Simulation summary

## monoclinic hafnium oxide (space group P21/c, monoclinic), C–Nb complex (C_O–Nb_Hf), charge +2, spin 1/2, on the O site with 3 Hf at a mean 2.08 Å, about C1 symmetry, nucleus: Hf with 7 O at 2.02 to 2.24 Å, 3.1 Å from the atom with the most spin
HSE06 results
remark: hardly checked against measurements for such a metal; the isotropic part lacks core polarization
isotropic hyperfine coupling constant of ¹⁷⁷Hf: 29.6 MHz
dipolar ¹⁷⁷Hf hyperfine coupling constant T (A∥ = a_iso + 2T): 2.09 MHz

## HZO (space group Pc, monoclinic), La–Ta complex (La_Zr–Ta_Hf), polar orthorhombic phase, Hf and Zr in alternate (001) planes, charge -1, spin 1/2, about C1 symmetry, nucleus: Hf with 7 O at 2.05 to 2.26 Å, 3.83 Å from the atom with the most spin
HSE06 results
remark: hardly checked against measurements for such a metal; the isotropic part lacks core polarization
isotropic hyperfine coupling constant of ¹⁷⁷Hf: 3.64 MHz
dipolar ¹⁷⁷Hf hyperfine coupling constant T (A∥ = a_iso + 2T): 0.41 MHz